Formula	Space group	Case	Functional	Remark	Result
Y5S7	C2/m	r2SCAN structure, axes b < c < a	r²SCAN with spin–orbit coupling + Boltzmann transport with a constant mean free path	the same calculation in r2SCAN missed its lab check; so anisotropic that a polycrystal's value can lie far from the mean	apparent carrier density from the size of the mean Hall coefficient at 295 K 1.69 ×10²² cm⁻³; Hall mobility at 295 K per nm of mean free path 0.575 cm²/(V s)
a shorted capacitor of tetragonal (P4mm) BaTiO3 (001) between RuO2-ended SrRuO3(001) electrodes	-	17 cation planes thick, ending in BaO, cubic perovskite SrRuO3 strained to fit the film, abrupt single-domain model, with Ca in place of all the outermost cations at its top interface, at the bottom electrode	PBEsol on r²SCAN+rVV10 geometries	the same calculation in r2SCAN+rVV10 missed its lab check; sensitive to spin; a band edge may be pinned at the Fermi level; a band edge is near the Fermi level in r2SCAN+rVV10, so carriers may spill into the film; includes any change in the interface's bonding	change in the electron barrier on polarization switching (pointing away from the electrode minus toward it) 0.73 eV